germanium (Ge), substitutional Sb (SbGe), at the experimental lattice parameters, charge state +1 | r2SCAN meta-GGA | Bader charge of Ge (mean over 4 atoms 2.6 Å from the defect's centre) 0.00 e | Bader charge of Ge (mean over 9 atoms 4.0 Å from the defect's centre) 0.01 e | Bader charge of Ge (mean over 2 atoms 4.1 Å from the defect's centre) 0.01 e